With r2SCAN+rVV10, we obtain for CaGeTe2 (P4/mmm) (no spin) a density of 5.20 g/cm³ and a cohesive energy of 3.74 eV/atom.

With r2SCAN+rVV10, we obtain for Sr3SnCl8 (I4/mmm) a density of 3.32 g/cm³, an energy above competing phases of 25 meV/atom and a cohesive energy of 4.13 eV/atom.

Calculations on Ag2GeTeS2 (Cc) with r²SCAN yield a density of 5.31 g/cm³, an energy above competing phases of 50 meV/atom and a cohesive energy of 3.17 eV/atom.

With r²SCAN, we obtain for Pd3Si (Pm-3m) a density of 10.18 g/cm³, an energy above competing phases of 221 meV/atom, a cohesive energy of 4.63 eV/atom and a states at Fermi level of 0.25 per eV per atom. Experiment gives Pd3Si (Pnma) a density of 10.118 g/cm³ (X-ray).

Calculations on Ca3N2 (C2/m) with r²SCAN yield a density of 2.88 g/cm³, an energy above competing phases of 39 meV/atom and a cohesive energy of 4.08 eV/atom. In the lab, Ca3N2 (β) shows a density of 2.64 g/cm³ (X-ray).

With r²SCAN, we obtain for orthorhombic MnNiSi a density of 6.56 g/cm³, an energy above competing phases of -70 meV/atom, a cohesive energy of 4.71 eV/atom and a states at Fermi level of 0.24 per eV per atom.